Formula & Symmetry & System & Method & Remark & Formation energy [eV per atom] \\
\hline
ordered ScAs0.75P0.25 & Pm-3m, No. 221 & - & PET-OMat-S (machine-learned potential) & - & -1.4 \\
Cd3HgSeTe3 & R3m & - & DFT-PBEsol & - & -0.3 \\
ordered Sn0.25Si0.25Ge0.5 & C2/m, No. 12 & - & MACE-MPA-0 (machine-learned potential) & - & 0.1 \\
Se2Te2TiW & - & isolated sheet & DFT-r2SCAN & doubtful: it includes the strain energy of another functional's geometry & -0.6 \\